Simulation summary

Task: estimate the rev-vdW-DF2 result for the (100) surface of Y4AsTe3 [I4/mmm] (15.0 Å film).
Answer: N(E) within ~0.2 eV of EF 0.471 states/eV per atom

Q: What does SevenNet-l3i5 (machine-learned potential) give for a neutral missing As atom (VAs) in As1 Cs2 Te3 [P2₁/c] (24-site supercell, all Δμ = 0 relative to the elemental phases) (remark: doubtful: it relaxed to a cell whose proportions differ from the given one's by over 8%)?
A: The E_form is 0.20 eV.

Task: estimate the DFT (PBEsol) result for the (110) surface of Zr4TiZn5 [P4/mmm] (9.2 Å film).
Answer: calculated electronic band gap 0.00 eV

Task: estimate the DFT (PBEsol) result for a neutral missing Rh atom (VRh) (site 1 of 2) in Al5 Pt1 Rh4 [P4/mmm] (40-site supercell, all Δμ = 0 relative to the elemental phases).
Answer: E_form 2.26 eV